Calculated properties

amorphous form of InGaZnO₄, Zn atom (with a share of the trapped electrons; neighbours O at 1.99, 1.99 and 2.17 Å; nearest metal Ga at 2.43 Å; 4.09 Å from the defect) at interstitial H (charge -1; as a hydroxyl; nearest metals In at 2.5 Å, Ga at 2.6 Å, Ga at 2.7 Å, In at 2.8 Å and Ga at 2.9 Å) by r2SCAN (remark: such values missed their lab check; a learned potential made the glass; metals trap two of the electrons, and in HSE06 such forms are almost never as stable as charge +1) → nuclear quadrupole coupling constant C_Q of ⁶⁷Zn 26.6 MHz, asymmetry parameter η of the electric field gradient tensor 0.63